Simulation summary

Formula, System, Theory, Remark, Result
gaseous GeBrI2, name: bromodiiodogermyl radical, binary-encounter-Bethe (BEB) theory on Hartree-Fock orbitals with an ωB97M-V threshold, not checked against measurements, "σ_ion (total, electron impact, 10 eV) 0.209 Å²; σ_ion (total, electron impact, 12 eV) 1.44 Å²; σ_ion (total, electron impact, 15 eV) 4.73 Å²; σ_ion (total, electron impact, 20 eV) 9.31 Å²; σ_ion (total, electron impact, 30 eV) 14.3 Å²; σ_ion (total, electron impact, 50 eV) 17.2 Å²"
Si atom adsorbed on the mixed Si–Ti termination of Mn5Si3-type Ti5Si3(10-10), "without reconstruction, thermodynamically most stable termination", DFT-PBEsol, not checked against measurements; a lower form of the defect may exist, "E_form^eff (T = 300 °C, vs. bulk crystal at exact stoichiometry) 2.03 eV"
gas-phase ion-pair process e⁻ + HONO → NO⁺ + OH⁻ + e⁻, parent molecule: nitrous acid, B2GP-PLYP-D3(BJ)//ωB97X-D3(BJ), not checked against measurements, thermochemical threshold at 0 K 9.52 eV
m-phase HfO2 (P21/c) containing lanthanum at 3.12% and tantalum at 3.12% of all cations, "fully relaxed, single Hf30LaTaO64 SQS", DFT-r2SCAN, -, "average low-frequency dielectric constant at constant strain 18.4; smallest principal static relative permittivity, strain-clamped 15.1; intermediate principal component of the static permittivity tensor (clamped) 19.2; highest principal component of the static clamped-strain permittivity 21.1"
gas-phase EI fragmentation Co(OAc)2 + e⁻ → [OAc]⁺ (rearrangement ion) + Co(OAc) + 2e⁻, -, PBE0-D3(BJ)//ωB97X-D3(BJ), not checked against measurements, thermochemical threshold at 0 K 12.61 eV
B-Nb2O5, Gd-on-Nb substitution (Gd_Nb), DFT-HSE06, -, nearest-neighbor Gd-O distance (charge state 0) 2.12 Å; displacement of Gd from the lattice site in charge state 0 0.36 Å; nearest-neighbor Gd-O distance (charge state -1) 2.16 Å; displacement of Gd from the lattice site in charge state -1 0.19 Å; nearest-neighbor Gd-O distance (charge state -2) 2.13 Å; displacement of Gd from the lattice site in charge state -2 0.12 Å
P21/c monoclinic Hf0.5Zr0.5O2 with cation-site V (12.5%) and anion-site N (6.25%), "fully relaxed, single Hf14Zr14V4O60N4 SQS", DFT-PBEsol, not checked against measurements, shortest edge length of the pseudo-cubic unit cell 5.086 Å; intermediate pseudocubic lattice parameter 5.145 Å; longest pseudocubic lattice parameter 5.308 Å
a-InGaZnO (In:Ga:Zn = 2:1:3), "In atom (bonded to 5 O and 1 H; to 6 O without the defect; 1.95 Å from the defect) at an O vacancy holding one H (charge +1; as H on metal; the missing O was bonded to 2 In and 1 Zn; nearest metals Zn at 1.8 Å, In at 2.0 Å, In at 2.3 Å, In at 3.3 Å and Zn at 3.5 Å)", LAK on r2SCAN geometries, "such values missed their lab check, which had only other elements; a learned potential made the glass", ¹¹⁵In quadrupolar coupling constant C_Q 227 MHz
S + Tl system (two neutral atoms in free space), "lowest state identified, atoms colliding head-on, vs. initial relative kinetic energy", scalar-relativistic LDA, "not checked against measurements; lacks spin-orbit coupling, which matters here", apsis of the collision at 1 eV 1.761 Å; apsis of the collision at 3 eV 1.696 Å; apsis of the collision at 10 eV 1.552 Å; apsis of the collision at 30 eV 1.348 Å; apsis of the collision at 100 eV 1.081 Å
interstitial O in amorphous In-Ga-Zn oxide (In:Ga:Zn = 5:1:6), "at a site where it rests at charge 0 as a peroxide ion, with O bonded to Zn at 2.05 Å, Zn at 2.16 Å, In at 2.22 Å, and O bonded to Zn at 1.94 Å, Zn at 2.24 Å, In at 2.32 Å, Zn at 2.46 Å", DFT-HSE06, "a learned potential made the glass; not checked against measurements, and a related check on crystals missed; one site in one model", E(2-/0) - E_VBM 1.42 eV
gaseous TiCl2(NH2)2⁻, "doublet, anion of: diamidodichlorotitanium", ωB97X-D3(BJ), -, ZPE 1.386 eV
"indium zinc oxide (amorphous, 1 In per 1 Zn)", "In atom (bonded to 5 O; to 6 O without the defect; 2.29 Å from the defect) at an O vacancy holding two H (charge +2; as one H on metal and a hydroxyl; the missing O was bonded to 2 In and 1 Zn; nearest metals Zn at 1.9 Å, In at 2.0 Å, In at 2.3 Å, In at 3.2 Å and In at 3.4 Å)", HSE06 on r2SCAN geometries, "such values missed their lab check, which had only other elements; a learned potential made the glass; the sign means little, as η is near 1", ¹¹⁵In quadrupolar coupling constant C_Q -294 MHz